DFT results

Ba3In2UO9 (space group P-3m1) was studied in r2SCAN, where its net spin moment equals 0.00 μB/atom.
tetragonal RhHf2 (space group I4/mcm) was studied in PBE, where its density ρ equals 12.92 g/cm3, its crystal binding energy relative to isolated atoms equals 6.74 eV/atom and its density of states at the Fermi level equals 1.33 per eV per atom.
Within r2SCAN+D4, triclinic P4S16 (space group P-1) is found to have a net spin moment of 0.00 μB/atom.
tetragonal NiCo2B (space group I-4) was studied in r2SCAN, where its maximum local moment m_max equals 1.77 μB, its saturation magnetic polarisation Js equals 1.05 T, its abs((N_↑ − N_↓)/(N_↑ + N_↓)) at EF equals 45 % and its energy of the lowest non-ferromagnetic order relative to the ferromagnetic state equals 86.8 meV per magnetic atom.